| crystal | symmetry | theory | result |
|---|---|---|---|
| AgAuCuSbTe4 | P222 | HSE | formation enthalpy 0.02 eV atom⁻¹ |
| FrAgS | Cmcm | GGA-PBEsol | effective mass of electrons 0.33 m₀ |